Calculated properties

When water-induced Si–O bond rupture in the HSQ model compound SiH2(OH)–OSiH3 in aqueous media (associative mechanism, in pure water, 3 extra water molecules treated explicitly) is calculated with PBE0-D3(BJ)/SMD//B3LYP-D4 (remark: this method missed its lab check), the relative Gibbs energy of the pre-reactive complex (25 °C, separated reactants as zero) is 12.9 kJ mol⁻¹, the relative Gibbs energy of the intermediate adduct (25 °C, separated reactants taken as zero) is 77.4 kJ mol⁻¹ and the product-complex free energy at 25 °C, referenced to the free reactants is 19.3 kJ mol⁻¹.